formula & case & functional & remark & average reaction energy per adsorbate (uncoated surface and gas as reference, negative = favourable) [eV] & ΔE$_{rxn}$ per unit area (vs uncoated surface + gas, negative if exothermic) [eV/nm²] & φ (uncoated substrate) [eV] \\
\hline
Ta(110) (clean surface) & ordered monolayer of the sulfonic acid C10H5F17O3S (R-SO3H → RSO3* + ½ H2, R = 1H,1H,2H,2H-perfluorodecyl), packing density 2.61 molecules/nm², 1 per supercell & rev-vdW-DF2 & not checked against measurements & -3.13 & -8.2 & 5.06 \\